Computed values

Calculations on potassium gold phosphide (KAu2P) (No. 122) (+1.5% (001) biaxial strain, out-of-plane dimension fixed) with r2SCAN yield an average nearest-neighbor distance ⟨dNN⟩ of 2.680 Å and a maximum first-shell K–neighbour separation r_max of 4.158 Å. Calculations on the Ta-Ir-Co compound TaIrCo6 (No. 123) with r2SCAN yield a net spin moment of 1.13 μ_B/atom. With PBEsol, we obtain for MnIrBi3 (Cmmm) a D(E) averaged from about 0.2 eV below to about 0.2 eV above EF of 0.482 states/eV per atom, a DOS spin polarization near EF of -5.06 % and a maximum site-projected spin moment of 3.731 Bohr magnetons. Calculations on dysprosium copper nickel germanide (DyCuNiGe2) (No. 119) (uniaxially strained by -4.5% along [100]) with PBEsol+DMFT yield a largest paramagnetic-state d-shell local moment at long times of 0.055 Bohr magnetons, a max. instantaneous d moment of 0.970 Bohr magnetons and a quasiparticle mass enhancement 1/Z of 1.124.